Calculated properties

ZrIrCoAl (space group F-43m), -1.2% (001) biaxial strain; vdW-DF-cx; calculated band gap 0.00 eV